formula & system & method & remark & stretched Co-N bond length in the TS geometry (bond breaking) [Å] & rigid-slab imaginary frequency at the first-order saddle point, given as a positive number [cm-1] & q$_{Bader}$(ads) at the TS [e] & zero-point vibrational energy correction to the forward reaction barrier [eV] \\
\hline
reaction Co(tmeda)* → Co* + tmeda* on Si-terminated CoSi2(111) precovered with 2.7 Co per nm² & 1.12 nm² cell, tmeda: tetramethylethylenediamine & rev-vdW-DF2 & the barrier may be far too high, as the path may not begin at the reactant's lowest pose & 2.91 & 77 & -0.29 & -0.07 \\